Simulation summary

Crystal, Case, Functional, Remark, Result
gaseous TiCl3(NEtMe), name: trichloro(ethylmethylamido)titanium, B2GP-PLYP-D3(BJ)//ωB97X-D3(BJ), not checked against measurements; the ion is at best metastable, adiabatic ionization energy (AIE) 8.68 eV
amorphous In-Ga-Zn oxide (In:Ga:Zn = 1:1:2), "O atom (bonded to 1 In and 2 Ga; 2.93 Å from the defect) at an O vacancy (charge +2; the missing O was bonded to 1 Ga and 2 Zn; nearest metals Zn at 2.4 Å, Zn at 2.5 Å, Ga at 3.0 Å, Zn at 3.6 Å and Zn at 3.6 Å)", LAK on r²SCAN geometries, such values missed their lab check; a learned potential made the glass, ¹⁷O NMR quadrupolar coupling parameter C_Q 4.37 MHz
the gas-phase dissociative ionization e⁻ + SbOCl3 → SbOCl2⁺ (rearranged) + Cl + 2 e⁻, -, CCSD(T)//ωB97X-D3(BJ), not checked against measurements, reaction threshold energy from thermochemistry at 0 K 12.14 eV
gas-phase reaction Ni(C2H4)(CO)3 → Ni(CO)3 + C2H4, -, PBE0-D3(BJ), -, d(Ni-C) to the leaving ligand in the reactant 2.130 Å; sum of Wiberg-Mayer bond orders to the leaving ligand 0.51; Bader charge of the leaving ligand in the reactant -0.02 e; unrelaxed electronic dissociation energy 133 kJ/mol